DFT results

tetragonal intermetallic SrCa2Zn2 (No. 139) by MACE-MPA-0 (machine-learned potential) → bulk modulus 24 GPa